amorphous In-Ga-Zn oxide (In:Ga:Zn = 5:1:3), O atom (bonded to 1 Ga and 3 Zn; 3.16 Å from the defect) at an O vacancy holding one H (charge -1; as H on metal; the missing O was bonded to 2 In and 2 Zn; nearest metals Zn at 1.7 Å, Zn at 2.0 Å, In at 2.3 Å, In at 2.4 Å and Ga at 3.5 Å) by DFT (r2SCAN) (remark: such values missed their lab check; a learned potential made the glass; it may ionize in a larger cell; metals trap two of the electrons, and in HSE06 such forms are almost never as stable as charge +1) → oxygen-17 quadrupolar coupling C_Q 3.40 MHz, asymmetry parameter of the nuclear quadrupole interaction 0.52
the reaction Al(N(CH3)2)Cl* → Al(N(CH3)2)* + Cl* on Al-terminated Ni2Al3(10-11) by rev-vdW-DF2 → Al-Cl separation at the saddle point for the dissociating bond 2.77 Å, transition-state imaginary-mode wavenumber with immobile slab atoms, sign dropped 34 cm^-1, net charge on the adsorbate at the saddle point (Bader partitioning) -1.25 e, E_ZPE(TS) − E_ZPE(IS) -0.03 eV
amorphous In-Ga-Zn oxide (In:Ga:Zn = 2:1:2), O atom (neighbours Ga at 1.85 Å (which has 4 O), Ga at 1.85 Å (4 O), In at 2.31 Å (5 O); 2.44 Å from the defect) at an O vacancy (charge 0; the missing O was bonded to 2 In and 2 Ga; nearest metals In at 1.9 Å, Ga at 2.1 Å, Ga at 2.2 Å, In at 2.4 Å and Zn at 2.9 Å) by r2SCAN with half a core hole (remark: such values missed their lab check; a learned potential made the glass; it may ionize in a larger cell) → O K-edge XANES onset shift (same atom, with defect minus without) -0.29 eV, centre-of-gravity shift of the O K-edge absorption spectrum with respect to the same atom in the defect-free cell -0.27 eV
Fe_6 on fully CH3-terminated Si(111) (one CH3 on each top Si atom) by r2SCAN+rVV10 (remark: this method missed its lab check; reactions weren't searched for, so a lower one may exist) → ΔE (surface-bond-breaking vs lowest-energy intact configuration) -0.12 eV
dmap adsorbed on Al/Cu-terminated θ-CuAl2(101), dmap: 1-dimethylamino-2-propoxide by rev-vdW-DF2 → net Bader charge of the adsorbate -1.00 e, ΔΦ upon adsorption (1 adsorbate per 1.41 nm²) -1.14 eV, upper end of the adsorbate's harmonic vibrational spectrum 3019 cm^-1
dissociation of adsorbed SiH4 into SiH3* and H* on Si-terminated CoSi2(111) bearing 3.4 acetylacetonate per nm², 1.49 nm² cell, acac: acetylacetonate by RPBE//rev-vdW-DF2 (remark: the surface itself rearranges; the layer rearranges into a lower form than its reference; the layer has a lower arrangement that the search missed; counts from the reactant's rearranged layer; the top may be too high, as its layer is in a higher form than the reactant's) → transition-state energy relative to the adsorbed reactant 1.95 eV
reaction O2* → 2 O* on Ru(10-15) precovered with 1.2 dmbd per nm², 1.69 nm² cell, dmbd: 2,3-dimethylbutadiene by harmonic transition-state theory on rev-vdW-DF2 (remark: this method missed its lab check on clean surfaces' barriers) → log₁₀(k_−1/s⁻¹), reverse step, per site with θ = 1 for each reacting adsorbate, T = 300 °C -18.8
LaAlO3 with an amorphous structure, reaction Al-O + H2 → Al-H + H-O of one molecule with one Al-O bond, at one 1.81 Å bond picked as typical, with the attacked Al bonded to 5 O, and the leaving O to 2 Al and 1 La at angles of 114° and 125° to the bond by PBE0-D3(BJ) on r2SCAN+rVV10 geometries (remark: barely checked against measurements; a learned potential made the glass; other bonds change too; probably about 0.2 eV too low, to judge by coupled cluster on molecules; the search is unsure in glasses with a metal; the attacked bond doesn't fully break) → E(TS) − E(free molecule) − E(empty glass) 2.22 eV
ordered Hf0.5Zr0.5O2 in Pc, #7, N at an interstitial site (N_i), net spin 1 μB at charge +2 and 0 μB at charge +1, in a metastable form at charge +1 by hybrid DFT (HSE06) (remark: such energies were too low in their lab check) → vertical optical emission energy, conduction band to defect, charge +2 before capture 2.29 eV, vertical electron photoionization energy of the defect in charge state +1 5.53 eV
NbSi2 in P6222, Mo on Nb's site by PBEsol on r2SCAN geometries (remark: not checked against measurements) → Mo impurity formation energy, referenced to bulk Mo and bulk Nb 0.36 eV
short-circuited Ir(001)/PbTiO3(001)/Ir(001) capacitor with a tetragonal P4mm film, 16 cation planes thick, ending in TiO2 below and PbO above, fcc Ir strained to fit the film, abrupt single-domain model by RPBE on r2SCAN+rVV10 geometries (remark: not checked against measurements; carriers spilled into the film in r2SCAN+rVV10, so barriers and fields reflect a pinned band edge, not the interface) → change in mean electron barrier of both interfaces on polarization reversal (P_up − P_down) 0.63 eV
amorphous Y2Si2O7, reaction Si-O + NH3 → Si-NH2 + H-O of one molecule with one Si-O bond, at one 1.65 Å bond picked for a low product, with the attacked Si bonded to 4 O, and the leaving O to 1 Si and 2 Y at angles of 92° and 122° to the bond by r2SCAN+rVV10 (remark: a learned potential made the glass; other bonds change too; rough, as the saddle's unstable mode wasn't resolved) → ZPE correction to the barrier measured from the separated reactants (free gas and empty glass) 0.11 eV